{"formula": "tetragonal RbLiCdSe2", "sg": "I-4m2", "xc": "DD-PBE0", "computed Eg^dir [eV]": 2.686}
{"formula": "monoclinic ScInAl2N4", "sg": "Cm", "xc": "PET-OMat-S (machine-learned potential)", "incompressibility [GPa]": 152}